Computed values

[LDA] Sc2ZnO4 in R3m (remark: doubtful: it includes the strain energy of another functional's geometry): formation energy = -3.26 eV/atom
[r2SCAN+rVV10] Sn2WMoSe8 in P3m1: formation energy = -0.31 eV/atom
[PBEsol] WPt3 in P4/mmm: formation energy = -0.25 eV/atom
[MACE-MPA-0 (machine-learned potential)] TaMn4Ru in F-43m: formation energy = -0.17 eV/atom
[vdW-DF3-opt1] Na2CdGeSe4 in I-42m: formation energy = -0.70 eV/atom
[MS-B86bl] MoAl2Cu in P4/mmm: formation energy = -0.13 eV/atom
[PBEsol] Pd3Si in Pm-3m: formation energy = -0.46 eV/atom [experiment: Pd3Si (Pnma): formation enthalpy -0.65373 eV/atom]
[OFR2] Y3SbBi2 in P-3m1: formation energy = -1.14 eV/atom
[r2SCAN] Hf3TaC4 in I4/mmm: formation energy = -1.07 eV/atom
[r2SCAN] HfNbInC in P-3m1: formation energy = -0.70 eV/atom
[PBEsol+SOC] Cu2HgSiSe4 in I-42m (remark: doubtful: it includes the strain energy of another functional's geometry): formation energy = -0.28 eV/atom
[r2SCAN+rVV10+SOC] SrCdZn2Sn in Imm2: formation energy = -0.31 eV/atom
[r2SCAN] silver sesquioxide (Ag2O3) in Fdd2 (remark: doubtful: two programs disagree under PBEsol): formation energy = -0.09 eV/atom [experiment: formation enthalpy 33.9 kJ/mol (298 K)]
[PBEsol] Cu4Co4Pt2MnNi in I4/mmm: formation energy = 0.08 eV/atom
[r2SCAN] Mo2RuCu in P4mm: formation energy = 0.22 eV/atom
[PBEsol] CaScCu2Ge2 in P-3m1: formation energy = -0.61 eV/atom